At the r2SCAN on r2SCAN+rVV10 geometries level, a Co atom (in C5H5Co; bonded to 5 C, and to 3 Pt of the surface) of the adsorbed product of the step Co(C5H5)(CO)* → Co(C5H5)* + CO* (earlier: CoCp(CO)2 dissociates at its bond to CO) on bare Pt(111) surface (coverage 0.94 per nm²) (remark: the program warned about the relaxation's electronic state; the product may have lower forms) shows a ground-state Bader charge of Co of 0.63 e, a Q_Bader of Co (final state, incl. core-hole charge) of 0.46 e and a ΔN_Bader of the adsorbate (core-hole state minus ground state, overestimates charge transfer) of 1.11.
At the r2SCAN on r2SCAN+rVV10 geometries level, a surface Co atom (bonded to 7 Si, and to I of the adsorbate; 0.5 Å below the adsorbate-free surface's top heavy atom; one of 2 alike) beside intact adsorbed HfI4 on clean CoSi2(111) surface with Si–Co–Si trilayer termination (coverage 0.91 per nm²) (remark: at best metastable, as a reacted form is lower) shows a ground-state Bader charge of Co of -0.85 e and a Q_Bader of Co (final state, incl. core-hole charge) of -0.59 e.
At the r2SCAN level, an excess Co atom in non-crystalline GeO2 (charge +2, mean over cells) (remark: a learned potential made the glass) shows a Co Bader charge, initial configuration of migration of 1.40 e, a M_tot (initial state of migration) of 3 μ_B, a shortest interatomic distance to Co in the initial state of migration of 1.97 angstrom and a lattice strain energy of the amorphous network before the migration jump of 1.78 eV.
At the r2SCAN level, an excess Co atom in non-crystalline Zn2SiO4 (charge +2, mean over cells' lowest sites) (remark: a learned potential made the glass) shows a Bader charge on the Co atom of 1.38 e and a total magnetization of 3 μ_B.